the gas-phase dissociative ionization e⁻ + Co(SiH3)(CO)2 → Co(SiH3)(CO)⁺ + CO + 2 e⁻ / PBE0-D3(BJ)//ωB97X-D3(BJ) (remark: not checked against measurements; a ground state's spin is unsure) / 0 K thermochemical threshold energy 8.60 eV
cassiterite (tin dioxide), Sn-site Nb / r²SCAN / number of unpaired electrons in the +1 charge state 0.0 / number of unpaired electrons in the 0 charge state 1
wurtzite ZnO (P63mc), interstitial O, in its lowest form at each charge / HSEsol (remark: not checked against measurements) / relaxation volume of the defect with charge +1, electron chemical potential at the VBM 13.7 Å^3 / Ω_rel for q = +1 with EF at the conduction-band minimum 16.1 Å^3 / dE_f/dε_∥ ((001) biaxial strain, tension positive, charge state +1, EF = E_VBM) -159 meV/% / strain derivative of the defect formation energy for uniaxial stress along [100] (tensile strain positive), charge state +1, EF at the VBM, minimum over defect orientations -66 meV/% / maximum strain derivative of the defect formation energy over orientations, uniaxial tension along [100], charge state +1, Fermi level at the VBM -27 meV/%
Rh on Pt's site in free-standing monolayer 1T-PtS2 / rev-vdW-DF2 (remark: such values missed their lab check) / ε(0/+1) − Ev -0.23 eV / Ec − ε(0/+1) 1.99 eV / defect level ε(+1/0) with respect to the vacuum level -6.79 eV / ε(−1/0) − Ev 0.68 eV / Ec − ε(−1/0) 1.08 eV / defect level ε(0/-1) with respect to the vacuum level -5.88 eV
dissociative attachment process e + IrH2Cl → Cl + IrH2⁻ in the gas phase / r²SCAN-D4//ωB97X-D3(BJ) (remark: not checked against measurements; a ground state's spin is unsure) / 0 K thermochemical threshold energy 2.63 eV
AlH(Me-amd) on Ru(0001), Me-amd: N,N'-dimethylacetamidinate / optB88-vdW//rev-vdW-DF2 (remark: the same calculation in rev-vdW-DF2 missed its lab check) / formation energy relative to Al(s), CH4(g), NH3(g) and H2(g) 0.80 eV
an isolated pair of neutral Li and Ni atoms, lowest electronic state found, relative to the separate atoms / scalar-relativistic MP2 (remark: not checked against measurements) / potential energy of interaction with the atoms 0.3 Å apart 713.4 eV / potential energy of interaction with the atoms 0.35 Å apart 480.3 eV / potential energy of interaction with the atoms 0.4 Å apart 336.6 eV / potential energy of interaction with the atoms 0.45 Å apart 243.8 eV / potential energy of interaction with the atoms 0.5 Å apart 181.0 eV / potential energy of interaction with the atoms 0.6 Å apart 102.9 eV
interstitial H2 molecule in amorphous In-Ga-Zn oxide (In:Ga:Zn = 5:1:3), averaged over void-adjacent sites / HSE (remark: a learned potential made the glass; not checked against measurements) / lowest activation energy Ea for single-step conversion of H2 to an M–H/OH pair at net charge 0 0.43 eV / lowest single-hop diffusion barrier for H2 (q = 0) 1.21 eV